Computed values

(110) Al8Si surface in I4/mmm, Al2Si termination above 3 Al by r²SCAN => work function 4.38 eV